Computed values

Q: What does r2SCAN give for Ca₂HfTiO₆ in No. 14?
A: The crystal density is 5.60 g/cm^3.

Task: estimate the PBEsol result for Mg₃Sc₄O₉ in No. 12.
Answer: crystal density 3.87 g/cm^3 and E_compound − E_competing phases 100 meV atom⁻¹

Q: What does r2SCAN give for Ge7SiO16 in Pmmm?
A: The crystal density is 6.02 g/cm^3, the E_compound − E_competing phases is 29 meV atom⁻¹ and the cohesion energy is 5.16 eV per atom.

Task: estimate the r2SCAN result for NiGaSn in No. 216.
Answer: crystal density 7.95 g/cm^3, E_compound − E_competing phases 44 meV atom⁻¹, cohesion energy 3.82 eV per atom and DOS at EF 0.31 per eV per atom

Task: estimate the r2SCAN+rVV10 result for GaVI₂Br in No. 63.
Answer: crystal density 5.05 g/cm^3, E_compound − E_competing phases 84 meV atom⁻¹ and cohesion energy 3.16 eV per atom

Task: estimate the r2SCAN result for Cu3Ga4PS6 in R3.
Answer: crystal density 4.36 g/cm^3, E_compound − E_competing phases -1 meV atom⁻¹ and cohesion energy 3.83 eV per atom

Q: What does HSE06 give for LiMg₇V₁₅AsO₃₂ in No. 8?
A: The crystal density is 4.28 g/cm^3 and the E_compound − E_competing phases is 30 meV atom⁻¹.

Task: estimate the r2SCAN+U result for MnAl3Cr4O12 in P-1.
Answer: crystal density 4.77 g/cm^3 and E_compound − E_competing phases 34 meV atom⁻¹